First-principles data

Compound & Space group & Method & Mean distance from the Lu site to its 6 nearest neighbours [Å] \\
\hline
LuHfZr₂N₄ & P2/m & DFT (PBEsol) & 2.304 \\